DFT results

Q: What does PBEsol give for InGa3As2Sb2 [Amm2] (at 4 GPa) (remark: without LO-TO splitting)?
A: The highest zone-center phonon frequency is 252 cm-1.

Q: What does rVV10 give for SnHfSe4 [No. 164] (1 + 1 superlattice)?
A: The calculated band gap is 0.27 eV.

Task: estimate the MACE-MPA-0 (machine-learned potential) result for RuCrZrV [No. 99] (on the lattice of TaZrCrRu).
Answer: lowest optical phonon at the zone centre (negative if imaginary) 74.31 cm⁻¹

Q: What does SOGGA give for W2TaN3 [No. 155]?
A: The formation energy is -0.67 eV/atom.

Task: estimate the EV93 result for LiMgBN2 [I-4m2].
Answer: calculated band gap 3.37 eV

Task: estimate the MACE-MPA-0 (machine-learned potential) result for Ga3Y6Mg2Si [No. 107] (-1.6% biaxial strain in the (001) plane) (remark: without LO-TO splitting).
Answer: highest zone-center phonon frequency 216 cm-1

Q: What does MACE-MPA-0 (machine-learned potential) give for Al2In2PSb3 [No. 160] (on the lattice of In2Ga2PSb3) (remark: without LO-TO splitting)?
A: The highest zone-center phonon frequency is 384 cm-1.

Q: What does BEEF-vdW give for Cs4Cu3Ag [Pmm2] (remark: without LO-TO splitting)?
A: The highest zone-center phonon frequency is 149 cm-1.

Task: estimate the PBEsol result for TlScLi2S2Se2 [No. 1] (-2.25% uniaxial strain along [010], other dimensions held) (remark: without LO-TO splitting).
Answer: highest zone-center phonon frequency 387 cm-1

Q: What does LDA (VWN) give for Al2NP [No. 160] (-3.6% biaxial strain in the (0001) plane)?
A: The calculated band gap is 0.00 eV.

Q: What does WC give for CsGaTe2 [P-1]?
A: The calculated band gap is 1.43 eV.

Q: What does r²SCAN give for K2AuBr2Cl2 [Cmmm]?
A: The density is 3.796 g/cm³, the mean distance to the nearest neighbour is 2.705 Å, the lattice constant a is 9.857 Å, the lattice constant b is 10.78 Å, the lattice constant c is 4.166 Å and the mean distance from Br to its nearest neighbour is 2.585 Å.

Task: estimate the r²SCAN result for Cu2HgZrSe2Te2 [Fmm2] (+2% biaxial strain in the (100) plane, other dimensions held).
Answer: calculated band gap 0.42 eV

Q: What does PBEsol give for Ge4SeTe3 [No. 65]?
A: The formation energy is -0.12 eV/atom.

Q: What does r²SCAN give for CdCu2ZnO4 [P-42m]?
A: The net magnetic moment is 0.25 μB/atom.

Q: What does PBEsol give for SrAlSiP3 [P21]?
A: The hole mass (harmonic mean over directions) is 0.566 m_e, the shear modulus (Hill average) is 23.23 GPa, the Young's modulus (Hill average) is 62.42 GPa, the highest zone-centre vibration of the computed cell is 492.0 cm⁻¹, the Poisson's ratio (Hill average) is 0.343 and the longitudinal speed of sound in a polycrystal is 5.868 km/s.